Simulation summary

Q: What does r²SCAN give for tetragonal CaGd4ON4 in I4/m?
A: The mean electron effective mass is 0.26 electron masses.